r²SCAN ΔSCF run on amorphous oxide with a metal composition of In:Ga:Zn = 2:3:1, Ga atom (neighbours O at 1.82, 1.83 and 1.83 Å; H at 1.64 Å; nearest metal Ga at 3.14 Å; 1.64 Å from the defect) at an O vacancy holding two H (charge +2; as one H on metal and a hydroxyl; the missing O was bonded to 1 In and 2 Ga; nearest metals Ga at 1.9 Å, In at 2.1 Å, Ga at 2.5 Å, In at 3.1 Å and Ga at 3.5 Å) (remark: not checked against measurements; a learned potential made the glass; without the cell's charged background, about 0.2 eV higher per unit of positive charge) finished: ΔEB(Ga 2p) with respect to the pristine-film Ga average = 0.05 eV
r²SCAN+rVV10 run on wurtzite-phase ZnO(0001) layer between two nickel (111) contacts held at the same potential, single-domain film of 8 cation layers, abrupt interfaces, fcc-Ni coherently strained to the film (remark: not checked against measurements; a band edge is near the Fermi level in r2SCAN+rVV10, so carriers may spill into the film) finished: P⊥(mid-film)/P⊥(bulk) = 103 %